Computed values

gaseous MgH(tBu)⁺, doublet, cation of: (tert-butyl)hydridomagnesium / ωB97X-D3(BJ) / zero-point energy 3.367 eV
reaction Ru(CH3)Cp(CO)2(g) + CH3CH2OH(g) → Ru(s) + CpH(g) + CH3CHO(g) + 2 CO(g) + CH4(g) / ωB97M(2) with measured sublimation enthalpies (remark: the same calculation in ωB97M-V missed its lab check) / reaction enthalpy at 298 K 1.50 eV
the gas-phase dissociative electron attachment e⁻ + ZnMe → Zn + CH3⁻ / ωB97M-V//ωB97X-D3(BJ) (remark: not checked against measurements) / thermochemical threshold energy at 0 K 0.59 eV
CsCl-structured RhAl(110) dosed with 8.0 C atoms per nm² at random positions and annealed, averaged over 2 configurations, surface cell area 100 Å² / r2SCAN + Boltzmann transport (remark: this method missed its lab check on pure metals; a wider cell would probably scatter more) / diffuseness 1 - p of electron scattering (share of drift momentum lost, 0 if specular) 0.658 / added resistivity times thickness per surface of a thick film (averaged over current directions) 18.61 μΩ cm nm / added resistivity times thickness per surface of a thick film (current along [001]) 23.57 μΩ cm nm / added resistivity times thickness per surface of a thick film (current along [1-10]) 13.67 μΩ cm nm
Gd-doped polar orthorhombic Hf0.5Zr0.5O2 (Pca2₁) with Gd on 6.25% of cation sites and charge-compensating vacancies on 1.56% of O sites, (111) film, +1% biaxial strain, Hf15Zr15Gd2O63 SQS cell, homogeneous polarization switching via the tetragonal phase / DFT (PBEsol) (remark: not checked against measurements; the tetragonal structure is distorted) / switching barrier 43.1 meV per formula unit / energy of the reversed state relative to the start, with the dopants left in place 16.6 meV per formula unit / spontaneous polarization (half the charge switched along c) 47.0 μC/cm²
the gas-phase dissociative electron attachment e⁻ + HNMe2 → NHMe⁻ + CH3, parent molecule: dimethylamine / CCSD(T)//ωB97X-D3(BJ) (remark: not checked against measurements) / thermochemical threshold energy at 0 K 2.97 eV
Y adatom on a free-standing 1H-TaS2 monolayer containing a single top-layer S vacancy, where the adatom comes to rest from above, 2D periodic sheet model with 47 atoms / rev-vdW-DF2 / work function (on the atom's side) 5.03 eV
clean (110) surface of molybdenum in comparison with amorphous SiO2 bearing 4.1 OH per square nanometer, initial uptake of tricarbonyl(cycloheptatriene)molybdenum after the inhibitor ethanol (100 Pa; a layer with a one-molecule gap in each cell wherever it stays), precursor partial pressure 10 Pa / transition-state theory on optB88-vdW//r2SCAN+rVV10 (no better than guessing on published processes) (remark: r2SCAN+rVV10 missed its lab check on sticking probabilities; first steps on ideal surfaces, not a film's selectivity; one patch of a glass that a learned potential made; the limits are for a further step that takes 1 s or no time; the slab has a lower form; this approach missed its lab check on selectivity; uptake on Mo(110) is rough; uptake on SiO2 may be too low) / lower limit of log10 of the uptake rate on Mo(110) over that on SiO2 (150 °C) -14.3 / lower limit of log10 of the uptake rate on Mo(110) over that on SiO2 (250 °C) -10.3 / lower limit of log10 of the uptake rate on Mo(110) over that on SiO2 (350 °C) -9.0 / upper limit of log10 of the uptake rate on Mo(110) over that on SiO2 (150 °C) -10.6 / upper limit of log10 of the uptake rate on Mo(110) over that on SiO2 (250 °C) -6.6 / upper limit of log10 of the uptake rate on Mo(110) over that on SiO2 (350 °C) -3.9
LiPd intermetallic (P-6m2), (10-11) surface orientation, in-plane transport direction orthogonal to [-12-10], no grain boundaries, purely diffuse surface scattering / r2SCAN + a Boltzmann size-effect model (remark: not checked against measurements; its bulk resistivity comes from a calculation that missed its lab check) / square-wire resistivity at 295 K (5 nm wide) 64.0 μΩ cm / square-wire resistivity at 295 K (10 nm wide) 36.0 μΩ cm / square-wire resistivity at 295 K (20 nm wide) 21.7 μΩ cm
β-N4Si3 (P63/m), C_{N}–P_{Si} complex, charge +1, spin 1/2, on the N site with 3 Si at a mean 1.73 Å, about Cs symmetry, nucleus: C with 1 P at 1.74 Å and 2 Si at 1.84 to 1.85 Å, part of the defect and with the most spin / hybrid DFT (HSE06) / principal ¹³C hyperfine value (smallest in size) 1.61 MHz / principal ¹³C hyperfine value (middle in size) 1.75 MHz / principal ¹³C hyperfine value (largest in size) 198 MHz / core-polarization part of the isotropic ¹³C hyperfine coupling -75.4 MHz
polar orthorhombic (Pca21) ZrO2 with Se on 6.25% of the anion sites, mechanically free, Zr32O60Se4 cell, monodomain, long axis as 1, polarization as 3, sign of P taken from the fluorite reference / hybrid DFT (HSE06) (remark: not checked against measurements) / elastic constant C11 327 GPa / elastic constant C22 354 GPa / elastic constant C33 284 GPa / elastic constant C23 102 GPa / elastic constant C13 85 GPa / elastic constant C12 123 GPa
a-In-Ga-O (cation ratio In:Ga = 3:1), In atom (bonded to 6 O; 3.72 Å from the defect) at interstitial H (charge -1; as H on metal; nearest metals Ga at 1.5 Å, Ga at 3.0 Å, In at 3.0 Å, Ga at 3.1 Å and Ga at 3.2 Å) / HSE06 on r2SCAN geometries (remark: such values missed their lab check, which had only other elements; a learned potential made the glass; usually not the lowest form at this charge) / quadrupole coupling C_Q of ¹¹⁵In -328 MHz